First-principles data

1. rhombohedral B$_{13}$N$_2$: AM05 average DOS within approximately ±0.4 eV of the Fermi level 0.179 states/eV per atom